Calculated properties

- trigonal ordered Si0.5Ge0.5 (space group #156), -2% [0001] uniaxial strain: GGA-PBE elastic strain energy 4.422 meV atom⁻¹, uniaxial stress σ (positive in tension) -3.164 GPa